DFT results

crystal	symmetry	case	method	Ru–Se nearest-neighbour bond length for charge +2 [Å]	off-center displacement of Ru (charge state +2) [Å]	Ru–Se nearest-neighbour bond length for charge +1 [Å]	off-center displacement of Ru (charge state +1) [Å]	Ru–Se nearest-neighbour bond length for charge 0 [Å]	off-center displacement of Ru (charge state 0) [Å]
Zn7MgSe8	F-43m	Ru at the Mg position, ordered alloy	DD-RSH-CAM	2.34	0.03	2.38	0.09	2.53	0.01